compound & space group & case & functional & remark & result \\
\hline
a-In–Ga–Zn–O with cation ratio In:Ga:Zn = 10:1:1 & - & In atom (bonded to 6 O; 3.80 Å from the defect) at interstitial H (charge -1; as H on metal; nearest metals In at 1.8 Å, In at 1.9 Å, Ga at 3.1 Å, Ga at 3.3 Å and In at 3.3 Å) & HSE06 on r2SCAN geometries & such values missed their lab check, which had only other elements; a learned potential made the glass; usually not the lowest form at this charge; includes a lasting rearrangement of the glass & ¹¹⁵In C_Q 376 MHz \\
Si(110), with one H on each top Si atom & - & reaction Si-H* + PH3 → Si-PH2* + H2, 1.25 nm² cell & ωB97M-V//r2SCAN+rVV10 & r2SCAN+rVV10 missed its lab check on barriers & reaction barrier from the adsorbed state 2.61 eV; E$_{TS}$ − E(separated reactants) 2.43 eV \\
the reaction RuO(CH2CHCH2)* → RuO* + CH2CHCH2* on Ru(0001) & - & - & harmonic transition-state theory on RPBE//rev-vdW-DF2 & - & log10 of the forward rate constant in s⁻¹ at 200 °C 4.3; log10 of the forward rate constant in s⁻¹ at 300 °C 5.8; log10 of the forward rate constant in s⁻¹ at 400 °C 6.9; log10(k$_{rev}$/s⁻¹) at 300 °C, per site at unit coverages 5.3 \\
gaseous GaH2F⁺ & - & doublet, rearranged, cation of: fluorodihydridogallium & ωB97X-D3(BJ) & - & maximum Hirshfeld spin population on a single H atom 0.28; Hirshfeld spin population on the F atom 0.03 \\
A15 Mo$_3$Ga & Pm$\bar{3}$n, #223 & r2SCAN structure & r2SCAN with spin–orbit coupling & - & ballistic conductance per unit area across the (001) plane 0.604 ×10¹⁵ S/m²; ballistic conductance per unit area across the (110) plane 0.538 ×10¹⁵ S/m²; ballistic conductance per unit area across the (111) plane 0.541 ×10¹⁵ S/m² \\
methylated amorphous SiO2 (a model of SiOCH), with 2.8 Si-CH3 and 1.4 OH per nm² & - & reaction O-H* + AlHMe2 → O-AlHMe* + CH4 (AlHMe2 = hydridodimethylaluminium), 1.45 nm² cell, gas at 10 Pa & transition-state theory on optB88-vdW//r2SCAN+rVV10 & r2SCAN+rVV10 missed its lab check on sticking probabilities; one patch of a glass that a learned potential made; the slab may have a lower form; with estimated vibrations & log10 of the surface reaction rate constant relative to the adsorbed state, k in s⁻¹, T = 250 °C 8.5 \\
α-Al2O3 & R-3c & Si on Al's site, charge +1, atom: Al with 6 O at 1.83 to 2.00 Å, 2.6 Å from the defect & HSE06 ΔSCF on r2SCAN geometries & such values missed their lab check, which had only other elements & Al 2p XPS chemical shift relative to the defect-free host 0.52 eV \\
filled skutterudite LaPt$_4$Ge$_{12}$ & - & r2SCAN structure & GGA-PBEsol & - & ballistic conductance per unit area across the (001) plane 0.428 ×10¹⁵ S/m²; ballistic conductance per unit area across the (110) plane 0.445 ×10¹⁵ S/m²; ballistic conductance per unit area across the (111) plane 0.449 ×10¹⁵ S/m² \\
amorphous InGaZnO4 & - & In atom (bonded to 4 O; 3.51 Å from the defect) at interstitial H (charge -1; as H on metal; nearest metals In at 1.7 Å, Ga at 1.9 Å, Ga at 2.9 Å, In at 3.4 Å and In at 3.5 Å) & r²SCAN & not checked against measurements; a learned potential made the glass; usually not the lowest form at this charge; without the cell's charged background, about 0.2 eV higher per unit of positive charge; with the core hole its sign may differ & initial-state In 1s core-level binding energy shift relative to the In average in the defect-free film 0.08 eV; initial-state In 1s core-level binding energy shift relative to the same atom in the defect-free structure -0.01 eV \\
clean Si0.75Ge0.25(001)-2×1 & - & band of the antisymmetric deformation of SiH3 bonded to Si (2 modes per cell) at the reacting site after the step SiH4(g) → SiH3* + H* (at the two atoms of one dimer (bare Si and bare Si)), 2.4 nm² cell & GGA-PBEsol & not checked against measurements; the product may have lower forms; rough, from few k-points & infrared intensity per cell, sum of the two in-plane polarizations 110 km/mol \\
BH$_3$(a) → BH$_2$(a) + H(a) on the Cu(111) facet & - & - & optB88-vdW//rev-vdW-DF2 & the same calculation in rev-vdW-DF2 missed its lab check & energy barrier for the surface reaction from the adsorbed initial state 0.67 eV; apparent activation barrier, referenced to the gas-phase reactant -0.62 eV \\
Y_Hf–V_O pair at the 180° (010) DW in polar o-phase Hf$_{0.5}$Zr$_{0.5}$O$_2$ (Pca2_1) & - & with the tetragonal pattern reversed and the polar layers in register, which is locally Pbca, cations ordered in planes that alternate along c, charge +1, defect at (0, 0, 0) and (-0.25, -0.25, 0.25) of the non-polar parent's cell, 3-fold O site, one defect per 53 Å² of wall & r2SCAN on r2SCAN+rVV10 geometries & not checked against measurements; uncorrected for its images' field, which can attract the wall; the defect changes its form as the wall passes & energy difference between the two domains (absolute value) 0.000 eV \\
gas-phase reaction Ru(EtCp)Me(CO)2 + H2 → RuHMe(CO)2 + EtCpH & - & - & r2SCAN-D4//PBE0-D3(BJ) & not checked against measurements; the saddle lies below the separated products; oxidative addition wasn't searched & Δ‡H (one step, 298 K, from separated reactants) 204.5 kJ mol⁻¹ \\
CH$_2$NH on Si-terminated MnP-type RhSi(011), axes b < a < c & - & - & r2SCAN+rVV10//rev-vdW-DF2 & the same calculation in rev-vdW-DF2 missed its lab check on binding energies & Gibbs free energy change on adsorption (harmonic) at 200 °C and 10 Pa -0.32 eV; Gibbs free energy change on adsorption (harmonic) at 300 °C and 10 Pa -0.05 eV; Gibbs free energy change on adsorption (harmonic) at 400 °C and 10 Pa 0.23 eV \\
gas-phase reaction HfCl3(OMe) → HfHCl3 + HCHO & - & - & CCSD(T)//PBE0-D3(BJ) & not checked against measurements & reaction enthalpy at 298 K 295.4 kJ mol⁻¹ \\
a-In–Ga–Zn–O with cation ratio In:Ga:Zn = 1:3:6 & - & In atom (bonded to 6 O; 3.86 Å from the defect) at an O vacancy holding two H (charge +2; as one H on metal and a hydroxyl; the missing O was bonded to 1 In, 1 Ga and 2 Zn; nearest metals Ga at 1.9 Å, Zn at 2.0 Å, Zn at 2.2 Å, In at 3.1 Å and Ga at 3.5 Å) & r²SCAN & such values missed their lab check, which had only other elements; a learned potential made the glass; the sign means little, as η is near 1 & ¹¹⁵In C_Q -169 MHz; EFG tensor asymmetry 0.93 \\
gas-phase reaction Al(CH3CH(CH2)CH3)2I → Al(CH3CH(CH2)CH3)(CH3)I + CH3CHCH2 & - & - & r2SCAN+rVV10//PBE0-D3(BJ) & not checked against measurements & reaction enthalpy at 298 K 83.1 kJ mol⁻¹ \\
gas-phase dissociative electron attachment e⁻ + BBr3(OMe2) → BBr2(OMe2) + Br⁻ & - & - & B2GP-PLYP-D3(BJ)//ωB97X-D3(BJ) & not checked against measurements & thermochemical threshold at 0 K 0.79 eV \\
amorphous Ga-Zn oxide (Ga:Zn = 1:2) & - & O atom (bonded to 1 Ga and 3 Zn; 3.10 Å from the defect) at an O vacancy holding one H (charge +1; as H on metal; the missing O was bonded to 2 Ga and 1 Zn; nearest metals Ga at 1.7 Å, Zn at 2.9 Å, Ga at 3.0 Å, Zn at 3.4 Å and Zn at 3.4 Å) & r²SCAN & such values missed their lab check; a learned potential made the glass & ¹⁷O quadrupolar coupling constant C_Q 2.64 MHz; EFG tensor asymmetry 0.37 \\
wz-Ga$_{0.75}$Sc$_{0.25}$N with a cation-site Al concentration of 50% & - & stress-free, one quasi-random Al24Sc12Ga12N48 cell & GGA-PBEsol & not checked against measurements & piezoelectric coupling coefficient k$_t$^2 13.3 % \\
gaseous BuPO3H2 & - & name: butylphosphonic acid & PBE0-D3(BJ)//ωB97X-D3(BJ) & not checked against measurements; more diffuse functions might bind the anion more; the ion is at best metastable & adiabatic electron affinity (AEA) -0.15 eV; anion VDE 0.24 eV \\
Pr-doped monoclinic HfO$_2$ (P21/c) with Pr on 6.25% of cation sites and charge-compensating vacancies on 1.56% of O sites & - & stress-free, one quasi-random Hf30Pr2O63 cell & GGA-PBEsol & - & ε$_r$^S (static, mean) 18.7; smallest principal component of the clamped static dielectric tensor 15.6; intermediate principal static dielectric constant at constant strain 19.5; largest eigenvalue of the static dielectric tensor at fixed strain 21.1 \\
fluorinated monoclinic HfO2(-111), with 18.3 F per nm² & - & reaction Hf* + 4 F* + 4 HBr(g) → Hf vacancy + HfBr4(g) + 4 HF(g) at a top Hf atom (originally bonded to already come out onto the surface, 6.3 Å from its site, and has 6 F), in a rebuilt form of the surface, 1.31 nm² cell & rev-vdW-DF2//r2SCAN+rVV10 & r2SCAN+rVV10 missed its lab check on which materials etch; the surface has many rebuilt forms, and lower ones may exist; the surface is metastable, as it has a lower form & overall energy of reaction per atom etched 3.12 eV \\
aqueous-phase Ge–H scission of GeH$_3$-H by HF & - & 3 further explicit waters, etchant at 1 mol/L, direct path with no adduct & PBE0-D3(BJ)/SMD//B3LYP-D4 & this method missed its lab check; ωB97M-V's barriers for Ge and SiGe are far above those from measured etch rates & Gibbs energy of activation at 25 °C taken as the largest increase from the reactants or any preceding minimum 136.0 kJ mol⁻¹; log10 of the Eyring rate constant per bond (s⁻¹) at 25 °C and 1 M etchant -11.0 \\
Ca-doped polar orthorhombic ZrO$_2$ (Pca2₁) with Ca on 3.12% of cation sites and charge-compensating vacancies on 1.56% of O sites & - & (001) film at -2% biaxial strain, one quasi-random Zr31CaO63 cell, single domain, axis 1 the long one and 3 along the polarization as counted from fluorite & LDA & not checked against measurements & e31 piezoelectric coefficient -0.07 C/m²; e32 piezoelectric coefficient -1.98 C/m²; e15 piezoelectric coefficient 0.07 C/m²; e24 piezoelectric coefficient 0.90 C/m² \\
bare Ir(111) & - & C atom (in CH3; bonded to 3 H, and to Ir of the surface) of the adsorbed product of the step SiMe3* → SiMe2* + Me* (earlier: SiMe3(NMe2) dissociates at its bond to NMe2), coverage 0.98 per nm² & PBEsol ΔSCF on r2SCAN+rVV10 geometries & not checked against measurements; the product may have lower forms & C 1s core-level shift vs. C bound to 3 H and Si in gas-phase DMATMS after adding the work function of the adsorbate-free surface -1.16 eV \\
the reaction Ti(NH2)I3* → TiI3* + NH2* on N/Ti-terminated TiN(100) & - & - & harmonic transition-state theory on RPBE//rev-vdW-DF2 & - & log10 of the forward rate constant in s⁻¹ at 200 °C -2.6; log10 of the forward rate constant in s⁻¹ at 300 °C 0.3; log10 of the forward rate constant in s⁻¹ at 400 °C 2.2; log10(k$_{rev}$/s⁻¹) at 300 °C, per site at unit coverages 9.4 \\
gaseous SiMe2(SMe) & - & name: (methanethiolato)dimethylsilicon & CCSD(T)//ωB97X-D3(BJ) & not checked against measurements & vertical ionization potential 7.10 eV; AIE 6.06 eV; EA_vert 0.67 eV; adiabatic electron affinity (AEA) 1.37 eV; anion VDE 2.04 eV \\
perovskite SrTiO$_3$ with 3 Sr replaced by Ba in a supercell of 8 formula units & - & one quasi-random cell, stress-free, space group Cm, pseudocubic axes a ≤ b ≤ c & PBEsol on r2SCAN+rVV10 geometries & this method missed its lab check & a-axis high-frequency permittivity ε$_∞$ 6.19; b-axis optical permittivity 6.15; c-axis electronic dielectric constant 6.15 \\
dissociative electron attachment to gas-phase WOCl$_4$(AsH$_3$) yielding WCl$_4$(AsH$_3$)⁻ + O & - & - & B2GP-PLYP-D3(BJ)//ωB97X-D3(BJ) & not checked against measurements & thermochemical threshold at 0 K 4.05 eV \\
F-43m GaAs containing 6.9×10²⁰ cm⁻³ of Si_Ga defects (3.12% of Ga sites) & - & periodic array of neutral dopants, at the undoped r2SCAN lattice, no spin-orbit coupling & LAK on r2SCAN geometries & not checked against measurements; the sampled k-points may miss some valleys & E$_F$ − E$_C$ (undoped host with the same number of electrons in jellium) 0.592 eV \\
carbon & Fd$\bar{3}$m, #227 & under a constant hydrostatic pressure of 8 GPa, in tension along [100], other stresses relaxed, stress and strain counted from the hydrostatic state & r²SCAN & - & lateral strain ε$_{lat}$ parallel to [010] at 1% axial extension -0.1 %; lateral strain ε$_{lat}$ parallel to [010] at 2.5% axial extension -0.2 %; lateral strain ε$_{lat}$ parallel to [010] at 5% axial extension -0.4 %; lateral strain ε$_{lat}$ parallel to [010] at 7.5% axial extension -0.5 %; lateral strain ε$_{lat}$ parallel to [010] at 10% axial extension -0.6 %; lateral strain ε$_{lat}$ parallel to [010] at 12.5% axial extension -0.6 % \\